Calculated properties

Formula & System & Method & Remark & C_Q (e²qQ/h) of ⁷¹Ga [MHz] \\
\hline
amorphous In-Ga-O with In:Ga = 1:5 & Ga atom (bonded to 5 O; 2.99 Å from the defect) at interstitial H (charge -1; as H on metal; nearest metals Ga at 1.6 Å, In at 2.1 Å, Ga at 3.0 Å, Ga at 3.0 Å and Ga at 3.3 Å) & HSE06 on r2SCAN geometries & such values missed their lab check; a learned potential made the glass; usually not the lowest form at this charge & 12.5 \\
amorphous In-Ga-O with In:Ga = 1:1 & Ga atom (bonded to 4 O at 1.82 to 1.87 Å), defect-free, melt-quenched sample 7 & LAK on r2SCAN geometries & such values missed their lab check; a learned potential made the glass & 11.9 \\